Computed values

Task: estimate the r²SCAN result for spinel GeSi2N4 (P = 7.5 GPa).
Answer: lattice constant a 7.824 Å, density 5.127 g/cm³, mean distance to the nearest neighbour 1.855 Å, shortest distance from Si to its first shell of neighbours 1.871 Å, longest distance from Si to its first shell of neighbours 1.871 Å and change in volume -2.416 %

Q: What does HSE06 give for ZrBi2PbO6 (R3)?
A: The lattice constant a is 6.065 Å, the lattice constant c is 15.31 Å, the density is 8.296 g/cm³ and the mean distance to the nearest neighbour is 2.155 Å.

Q: What does HSE06 give for Hg2GeTe4 (I-4)?
A: The lattice constant a is 6.161 Å, the lattice constant c is 12.35 Å, the density is 6.975 g/cm³, the mean distance to the nearest neighbour is 2.677 Å, the shortest distance from Te to its first shell of neighbours is 2.607 Å and the longest distance from Te to its first shell of neighbours is 2.864 Å.

Q: What does r²SCAN give for ordered GaP0.25As0.25Sb0.5 (R3m) (P = 4.5 GPa)?
A: The lattice constant a is 4.050 Å, the lattice constant c is 39.85 Å, the density is 5.529 g/cm³, the mean distance to the nearest neighbour is 2.425 Å, the shortest distance from Sb to its first shell of neighbours is 2.533 Å and the longest distance from Sb to its first shell of neighbours is 2.597 Å.

Task: estimate the r²SCAN result for Ga2InN2As (Imm2) (+1.5% (001) biaxial strain).
Answer: lattice constant a 3.539 Å, lattice constant b 3.683 Å, lattice constant c 14.84 Å, density 6.133 g/cm³, mean distance to the nearest neighbour 2.113 Å and shortest distance from As to its first shell of neighbours 2.371 Å

Task: estimate the PBEsol result for Zn2Cu2La (Fmmm).
Answer: lattice constant a 5.714 Å, lattice constant b 5.763 Å, lattice constant c 10.68 Å, density 7.494 g/cm³, mean distance to the nearest neighbour 2.596 Å and mean distance from Zn to its 4 nearest neighbours 2.493 Å

Q: What does PBEsol give for NiAl (Cmmm)?
A: The lattice constant a is 4.890 Å, the lattice constant b is 8.465 Å, the lattice constant c is 3.970 Å, the density is 5.194 g/cm³, the mean distance to the nearest neighbour is 2.437 Å and the mean distance from Ni to its 10 nearest neighbours is 2.441 Å.
When NiAl (Pm-3m) is measured, the density is 5.86 g/cm³.

Q: What does r²SCAN give for GaZn3Zr2 (Pmm2)?
A: The lattice constant a is 3.242 Å, the lattice constant b is 4.272 Å, the lattice constant c is 7.381 Å, the density is 7.283 g/cm³ and the mean distance to the nearest neighbour is 2.613 Å.

Q: What does r²SCAN give for CdHg2Zn2Se5 (I-4m2)?
A: The lattice constant a is 4.194 Å, the lattice constant c is 30.15 Å, the density is 6.509 g/cm³, the mean distance to the nearest neighbour is 2.563 Å, the shortest distance from Hg to its first shell of neighbours is 2.661 Å and the longest distance from Hg to its first shell of neighbours is 2.663 Å.

Task: estimate the r²SCAN result for AlCuSTe (I212121).
Answer: lattice constant a 5.676 Å, lattice constant b 5.689 Å, lattice constant c 11.20 Å, density 4.594 g/cm³, mean distance to the nearest neighbour 2.389 Å and mean distance from S to its 4 nearest neighbours 2.334 Å

Task: estimate the r²SCAN result for ordered Cs1.5Na0.5Mo0.5W0.5O4 (P3m1) (+1% (0001) biaxial strain).
Answer: lattice constant a 6.413 Å, lattice constant c 8.227 Å, density 4.701 g/cm³, mean distance to the nearest neighbour 2.095 Å, shortest distance from Mo to its first shell of neighbours 1.754 Å and longest distance from Mo to its first shell of neighbours 1.780 Å

Q: What does r²SCAN give for IrCo3Si4 (R3)?
A: The lattice constant a is 6.343 Å, the lattice constant c is 7.800 Å, the density is 8.823 g/cm³ and the mean distance to the nearest neighbour is 2.324 Å.

Task: estimate the r²SCAN result for ordered Sn0.9Si0.1 (R3m) (+3% (0001) biaxial strain).
Answer: lattice constant a 4.706 Å, lattice constant c 55.17 Å, density 5.162 g/cm³, mean distance to the nearest neighbour 2.798 Å, shortest distance from Sn to its first shell of neighbours 2.618 Å and longest distance from Sn to its first shell of neighbours 2.868 Å

Q: What does r2SCAN+D3(BJ) give for HfSeTe (P3m1)?
A: The lattice constant a is 3.863 Å, the lattice constant c is 6.510 Å, the density is 7.601 g/cm³, the mean distance to the nearest neighbour is 2.739 Å, the shortest distance from Hf to its first shell of neighbours is 2.667 Å and the longest distance from Hf to its first shell of neighbours is 2.883 Å.

Task: estimate the r²SCAN result for BiLuO3 (R-3) (P = 8 GPa).
Answer: lattice constant a 5.853 Å, lattice constant c 13.93 Å, density 10.41 g/cm³, mean distance to the nearest neighbour 2.176 Å, shortest distance from Lu to its first shell of neighbours 2.159 Å and longest distance from Lu to its first shell of neighbours 2.264 Å

Task: estimate the r²SCAN result for NaAl2S3I (Cm) (-2.25% biaxial strain in the (001) plane).
Answer: lattice constant a 12.21 Å, lattice constant b 3.669 Å, lattice constant c 8.086 Å, density 2.763 g/cm³, mean distance to the nearest neighbour 2.352 Å and shortest distance from Na to its first shell of neighbours 2.737 Å

Task: estimate the r²SCAN result for YNa2CsCl6 (R3).
Answer: lattice constant a 7.198 Å, lattice constant c 19.80 Å, density 2.694 g/cm³ and mean distance to the nearest neighbour 2.752 Å

Q: What does r²SCAN give for ordered LaCuGe0.5Sn0.5 (P-6m2)?
A: The lattice constant a is 4.435 Å, the lattice constant c is 8.330 Å, the density is 6.977 g/cm³ and the mean distance to the nearest neighbour is 2.789 Å.

Task: estimate the rVV10 result for ordered Sn0.5Ge0.5SSe (C2/m).
Answer: lattice constant a 6.431 Å, lattice constant b 3.717 Å, lattice constant c 11.93 Å, density 4.813 g/cm³, mean distance to the nearest neighbour 2.625 Å and mean distance from Sn to its 6 nearest neighbours 2.619 Å

Task: estimate the r²SCAN result for InScSe3 (P21/m).
Answer: lattice constant a 6.880 Å, lattice constant b 4.022 Å, lattice constant c 10.62 Å, density 4.705 g/cm³, mean distance to the nearest neighbour 2.586 Å and β of the conventional cell 107.6 °

Task: estimate the HSE06 result for TaLuS4 (C2/c) (uniaxial strain ∥ [001]: +1.5%).
Answer: lattice constant a 7.789 Å, lattice constant b 13.33 Å, lattice constant c 6.152 Å, density 6.334 g/cm³, mean distance to the nearest neighbour 2.427 Å and shortest distance from Lu to its first shell of neighbours 2.683 Å

Task: estimate the HSE06 result for ordered Sr0.75Ca0.25S (P4/mmm).
Answer: lattice constant a 4.221 Å, lattice constant c 11.91 Å, density 3.375 g/cm³ and mean distance to the nearest neighbour 2.933 Å

Q: What does r²SCAN give for InLiSeTe (R3m)?
A: The lattice constant a is 4.365 Å, the lattice constant c is 21.73 Å, the density is 4.561 g/cm³ and the mean distance to the nearest neighbour is 2.597 Å.

Q: What does r²SCAN give for NbTl3O4 (Imm2)?
A: The lattice constant a is 6.181 Å, the lattice constant b is 8.410 Å, the lattice constant c is 6.592 Å, the density is 7.463 g/cm³, the mean distance to the nearest neighbour is 2.080 Å and the shortest distance from Tl to its first shell of neighbours is 2.443 Å.